Computed values

According to DFT-r2SCAN, Ge₃PdY (space group #10) has a resistivity × MFP, worst axis of 58.1 ×10⁻¹⁶ Ω m². According to r2SCAN+rVV10, Tl3Pu2HfSe6 (space group C2/m) has a shortest Hf–Se distance of 2.70 angstrom, a shortest Pu–Se distance of 2.92 angstrom and a shortest Tl–Se distance of 3.24 angstrom. At the DFT-r2SCAN level, Nb₆Ni₇ (space group #166) shows an incompressibility of 211 GPa. At the DFT-r2SCAN level, S₅Ta₃ (space group #1) shows a Ta 5d contribution to N(EF) in states per eV per Ta atom of 0.089 and a S 3p contribution to N(EF) in states per eV per S atom of 0.016.